Calculated properties

A Zn atom (neighbours O at 1.98, 2.02, 2.08 and 2.24 Å; nearest metal Zn at 2.96 Å; 1.9 Å from the defect) at an O vacancy (charge +1; the missing O was bonded to 3 Zn; nearest metals Zn at 1.9 Å, Zn at 1.9 Å, Zn at 2.5 Å, Zn at 3.0 Å and Zn at 3.0 Å) in amorphous phase of In-Ga-Zn-O with 1:1:4 cation stoichiometry was studied in LAK on r2SCAN geometries (remark: a learned potential made the glass; it may ionize in a larger cell; this form is never the stable one in HSE06), where its local s spin magnetization inside the PAW sphere equals 0.036 electrons, its spin-up minus spin-down p occupancy of the atom's PAW sphere equals 0.030 electrons and its spin-up minus spin-down d occupation in the atom's PAW sphere equals 0.007 electrons.

the gas-phase reaction PtCl2 → PtCl + Cl was studied in r2SCAN+rVV10//PBE0-D3(BJ) (remark: not checked against measurements; spin-orbit coupling is treated only roughly), where its heat of reaction, ΔH, at 298 K equals 380.5 kJ mol⁻¹.

Within optB88-vdW//r2SCAN+rVV10, the reaction MoOF4 → MoOF3* + F* at a full inhibitor layer of bis(dimethylamino)dimethylsilane (bound by SiMe2(NMe2)2 → SiC6H17N2* + ½ H2; 2.0 per nm²) on Mo(110) (clean surface) (1.54 nm² cell) (remark: not checked against measurements; its electronic state is in doubt; the inhibitors move aside, over an unknown barrier) is found to have an apparent activation energy relative to the separated reactants of -3.32 eV and an activation barrier relative to the adsorbed state of 0.24 eV.

a cluster of 6 Al atoms on a WSe2 monolayer (unreacted with the surface) was studied in DFT-PBEsol (remark: the same calculation in r2SCAN+rVV10 missed its lab check; the flat form isn't level), where its energy of the heaped or upright form less the flat-lying form equals -1.01 eV.

The (In_{Hf}–V_{O}) defect complex in m-hafnium dioxide (charge +2, spin 1/2, on the O site with 3 Hf at a mean 2.08 Å, about C1 symmetry, nucleus: Hf with 7 O at 2.03 to 2.23 Å, 2.19 Å from the atom with the most spin) was studied in PBEsol on HSE06 geometries, where its Voronoi atomic spin population ρ equals -0.008 electrons.

Within r2SCAN+rVV10, a free-standing (011) slab of monoclinic (P21/c) ZrO2 with 8 cation layers (with 3 HCl taken up on each face per 38 Å² cell) (remark: not checked against measurements) is found to have a γ_surf (mean of both faces, relative to the crystal and free HCl at 0 K) of -0.33 J/m2, a total energy referenced to the bulk monoclinic (P21/c) crystal and isolated HCl molecules at T = 0 K of -96.6 meV per cation and a ΔE per adsorbed HCl with respect to the clean film (negative when adsorption is favored) of -1.679 eV.

Within transition-state theory on HSE06-D3(BJ)//r2SCAN+rVV10, tetrakis(dimethylamido)hafnium adsorbed on a full inhibitor layer of bis(dimethylamino)dimethylsilane (bound by SiMe2(NMe2)2 + H* → SiC4H12N* + C2H7N; 2.0 per nm²) on amorphous TiO2 with 4.1×10¹⁴ OH/cm² (1.46 nm² cell, gas at 10 Pa) (remark: not checked against measurements; one patch of a glass that a learned potential made; with estimated vibrations) is found to have a log10 of the equilibrium fractional coverage by the intact molecule at 250 °C, ignoring reactions of -6.4.

Within transition-state theory on r2SCAN+rVV10, the etch step (*C)3SiF + HF(g) → (*C)2SiF2 + *CH (HF breaking the Si-C back bond) on (0001) face of 4H-SiC with one hydrogen atom bonded to every surface silicon atom (0.98 nm² cell) (remark: this method missed its lab check on barriers; on the hexagonally stacked one of this polytype's two terraces) is found to have a log10 of the elementary-step rate per free surface site in s⁻¹ from the gas at p = 1 Torr and T = 25 °C of -35.2, a log10 of the elementary-step rate per free surface site in s⁻¹ from the gas at p = 1 Torr and T = 250 °C of -19.1, a log10 of the elementary-step rate per free surface site in s⁻¹ from the gas at p = 1 Torr and T = 600 °C of -10.4, a log10 of the rate constant in s⁻¹ for passage from the adsorbed state through the TS at 25 °C of -29.7 and a log10 of the rate constant in s⁻¹ for passage from the adsorbed state through the TS at 250 °C of -12.2.

coherently strained V on Pd(100) was studied in r2SCAN+rVV10, where its ε = (a_∥ − a_0)/a_0, with a_0 from the film's own bcc (100) equals -7.5 % and its pseudomorphic biaxial strain against an fcc (100) layer at unchanged atomic volume (positive if stretched) equals 3.8 %.

Within HSE06-D3//r2SCAN+rVV10, C2H4 adsorbed on Si(100)-(2×1), with one Cl on each dimer atom (coverage 0.85 per nm², intact) (remark: not checked against measurements; at best metastable, as a reacted form is lower in r2SCAN+rVV10) is found to have an adsorption energy, negative when adsorption is favourable of -0.18 eV.

wurtzite AlN with 12.5% Be on the cation sublattice compensated by V_N on 4.17% of N sites (stress-free, one quasi-random Al42Be6N46 cell) was studied in DFT-PBEsol, where its stiffened longitudinal acoustic velocity along c equals 10.56 km s⁻¹.

polar Pca2₁ HfO2 containing Ca on 6.25% of cation sites together with compensating O-site vacancies on 3.12% of O sites ((001) film at +2% biaxial strain, one quasi-random Hf30Ca2O62 cell) was studied in DFT-r2SCAN (remark: not checked against measurements), where its unit-cell dimension a equals 5.362 Å, its b lattice parameter equals 5.135 Å and its cell parameter c equals 5.044 Å.

free-standing GaS monolayer with Br at the S site was studied in r2SCAN+rVV10 with spin–orbit coupling (remark: such values missed their lab check), where its E(0/+) - E_VBM equals 1.87 eV, its E_CBM - E(0/+) equals 0.93 eV, its ε(+1/0) − E_vac equals -4.62 eV, its E(−/0) - E_VBM equals 2.09 eV, its E_CBM - E(−/0) equals 0.71 eV and its ε(0/-1) − E_vac equals -4.40 eV.

the splitting of surface-bound (CH3)2NNH2 into surface-bound CH3N(CH2)NH2 and one hydrogen adatom on the (001) face of beta-Mo2N terminated by molybdenum and nitrogen was studied in RPBE//rev-vdW-DF2 (remark: not checked against measurements), where its ΔE_rxn (species adsorbed separately) equals -0.30 eV.

the gas-phase reaction Al(Me-amd)Cl2 → Al(CH3NC(CH3)NCH2)Cl2 + H (Me-amd: N,N'-dimethylacetamidinate) was studied in ωB97M(2)//PBE0-D3(BJ) (remark: not checked against measurements), where its heat of reaction, ΔH, at 298 K equals 375.7 kJ mol⁻¹.

an unsaturated bond on a Si atom bonded to three N atoms, close to the interface of Si3N4 on the polar faces of Al0.25Ga0.75N (1.0 Å into the amorphous Si3N4 from interface 2, the N face, (000-1), of Al0.25Ga0.75N against Si3N4, total charge 0, reaction: Si• + H2 → Si-H + H) was studied in DFT-HSE06 (remark: one path at one site in one model; not checked against measurements), where its energy of the reaction-path starting point relative to the neutral dangling bond and H2 at infinite separation equals 0.20 eV, its saddle-point energy relative to the neutral dangling bond and H2 at infinite separation equals 0.77 eV and its reaction energy from isolated reactants to isolated products equals 0.59 eV.

Within r2SCAN ΔSCF, N on O's site next to S on O's site in wurtzite ZnO [P63mc] (charge -1, atom: Zn with 1 N at 1.90 Å, 2 O at 2.00 to 2.01 Å and 1 S at 2.27 Å, 1.9 Å from the defect) (remark: such values missed their lab check, which had only other elements) is found to have a Zn 2p core-level binding energy shift from the defect-free crystal of -0.85 eV, a Zn 2p initial-state CLS vs. defect-free bulk of -0.23 eV and a screening contribution to the Zn 2p binding-energy shift with respect to the pristine crystal of -0.62 eV.

Within r2SCAN+rVV10, a single Ir adatom on W(110) under 3% of biaxial compression is found to have a nearest W neighbor distance at the minimum-energy binding site of 2.43 Å, a height above the topmost atom of the clean surface at the most stable adsorption site of 1.87 Å, a Bader charge at the lowest-energy site of -0.85 e and a magnitude of the Hirshfeld atomic spin population N↑ − N↓ of the adatom at the minimum-energy site of 0.00 μB.

Within HSE06-D3(BJ) on r2SCAN+rVV10 geometries, a parallel bilayer of BN in Ab Ab stacking (at +4% biaxial strain, sites lettered from the bottom, anions in capitals) (remark: not checked against measurements; sensitive to the layer spacing, which this method didn't relax) is found to have an energy relative to Ab Bc stacking of 24.23 meV per unit cell.

silicon(IV) oxide [P3_121, #152] (α-quartz structure, in compression along [2-1-10], other stresses relaxed) was studied in DFT-r2SCAN (remark: not checked against measurements), where its ideal compressive strength (first maximum of the true stress) equals 14.2 GPa, its engineering compressive strain at the ideal compressive strength equals 18 % and its σ_ideal/E equals 0.188.

Within DFT-r2SCAN, wurtzite-structure GaN with 16.7% of its cation sites occupied by Y ((0001) film at -3% biaxial strain, one quasi-random Ga40Y8N48 cell, uniform polarization reversal through the layered hexagonal structure) (remark: not checked against measurements) is found to have an energy barrier for polarization reversal of 531.0 meV per formula unit and an energy of the switched state referenced to the as-built state, dopants staying on the same sites of 4.5 meV per formula unit.

aqueous-phase Si–O bond scission in the SiO2 model cluster Si(OH)3-OSiH3 by H2O with the assistance of H2PO4⁻ (3 further explicit waters, etchant at 1 mol/L, associative path) was studied in r2SCAN-D4/SMD//B3LYP-D4 (remark: this method missed its lab check), where its free energy of activation ΔG_act (25 °C, max. rise from reactants or any prior minimum) equals 48.7 kJ mol⁻¹ and its per-bond log10 TST rate (rate in s⁻¹) for 1 M etchant at T = 25 °C equals 4.3.

Within DFT-r2SCAN, a regular Zn-O bond near the boundary between an amorphous SiO2 layer and its amorphous InGaZnO4 underlayer (model 2) (0.1 Å into the amorphous SiO2 from interface 1, total charge 0, reaction: Zn-O + HF → Zn-F + H-O) (remark: one path at one site in one model; may include a change elsewhere in the stack; not checked against measurements) is found to have an energy of the reaction-path starting point relative to the neutral site and HF at infinite separation of -0.02 eV, an E_TS relative to neutral site + HF(g) of 0.44 eV and a formation energy of the final state from the neutral site and gas-phase HF of -0.53 eV.

Within r2SCAN+rVV10, Gd–Sc co-doped polar o-phase ZrO2 (Pca2_1) with Gd on 6.25% and Sc on 6.25% of cation sites, compensated by vacancies on 3.12% of O sites (stress-free, one quasi-random Zr28Gd2Sc2O62 cell) (remark: a more distorted form of the stress-free polar phase is lower) is found to have an effective coordination number of gadolinium of 6.7, an average first-shell bond length of Gd of 2.315 Å, an effective coordination number of zirconium of 6.5, an average first-shell bond length of Zr of 2.140 Å, an effective coordination number of scandium of 6.1 and an average first-shell bond length of Sc of 2.125 Å.